TiNbC in #156 was studied in r²SCAN+rVV10, where its density equals 6.26 g/cm³, its cohesive energy equals 7.11 eV/atom and its states at Fermi level equals 0.56 per eV per atom.
BaGe2S5 in Cm was studied in r²SCAN, where its density equals 3.68 g/cm³, its energy above competing phases equals 40 meV/atom and its cohesive energy equals 4.03 eV/atom. As measured, BaGe2S5 (cubic, Fd-3m) has a density of 3.55 g/cm³ (calculated from X-ray cell).
Within r²SCAN, NaLiThTeO6 in #84 is found to have a density of 6.24 g/cm³ and a cohesive energy of 5.14 eV/atom.
Within r²SCAN+U+rVV10, KFeCl4 in #1 is found to have a density of 2.35 g/cm³.
Ho2(BF4)3F3 in #7 was studied in HSE06, where its density equals 4.04 g/cm³ and its energy above competing phases equals 22 meV/atom.
FeBeB in Cmcm was studied in r²SCAN, where its density equals 5.24 g/cm³, its cohesive energy equals 5.10 eV/atom and its states at Fermi level equals 0.259 per eV per atom.
Within PBE, Y2As in #164 is found to have a density of 4.72 g/cm³, a cohesive energy of 4.69 eV/atom and a states at Fermi level of 1.25 per eV per atom.
Within r²SCAN+rVV10, CaPb2Br6 in #166 is found to have a density of 5.05 g/cm³, an energy above competing phases of 28 meV/atom and a cohesive energy of 3.36 eV/atom.
Cs2PdI4Cl2 in #139 was studied in r²SCAN, where its density equals 4.47 g/cm³, its energy above competing phases equals 30 meV/atom and its cohesive energy equals 2.55 eV/atom.
La3Al in #194 was studied in r²SCAN, where its density equals 5.93 g/cm³, its energy above competing phases equals 42 meV/atom, its cohesive energy equals 4.06 eV/atom and its states at Fermi level equals 1.20 per eV per atom. Measurements on La3Al (hexagonal, P63/mmc) find a density of 5.971 g/cm³ (X-ray density).
Within PBE, Si5B2S in #121 is found to have a density of 2.55 g/cm³, an energy above competing phases of 118 meV/atom, a cohesive energy of 4.82 eV/atom and a states at Fermi level of 0.05 per eV per atom.
Within r²SCAN, stannite Cu2ZnSiS4 is found to have a density of 4.05 g/cm³, an energy above competing phases of 5 meV/atom and a cohesive energy of 3.89 eV/atom. In experiments on Cu2ZnSiS4 (β, orthorhombic), the density is 3.981 g/cm³ (180 K, X-ray density).
Within r²SCAN, Fe2PtGa in #123 is found to have a density of 11.65 g/cm³, a cohesive energy of 4.78 eV/atom and a states at Fermi level of 0.55 per eV per atom.
ScWBe2B2 in P-3m1 was studied in r²SCAN, where its density equals 7.25 g/cm³, its energy above competing phases equals 189 meV/atom, its cohesive energy equals 5.75 eV/atom and its states at Fermi level equals 0.30 per eV per atom.
IrPt2B2H in #194 (non-spin-polarized) was studied in r²SCAN, where its density equals 15.74 g/cm³, its cohesive energy equals 5.37 eV/atom and its states at Fermi level equals 0.13 per eV per atom.
Within r²SCAN, ordered Ba0.5Sr0.5Mn2As2 in #123 is found to have a density of 5.47 g/cm³, an energy above competing phases of 4 meV/atom and a cohesive energy of 3.78 eV/atom.